First-principles data

At the RPBE level, grain boundary diffusion of Sn along the Σ5 (210)[001] symmetric tilt grain boundary in fcc Rh (remark: the same calculation in r2SCAN missed its lab check) shows a migration barrier of the pair of substitutional Sn and a vacancy on Rh sites (along [001]) of 1.48 eV, a migration barrier of the pair of substitutional Sn and a vacancy on Rh sites (along [1-20]) of 1.94 eV, a migration barrier of the Sn interstitial or interstitialcy (along [001]) of 1.23 eV and a migration barrier of the Sn interstitial or interstitialcy (along [1-20]) of 1.69 eV.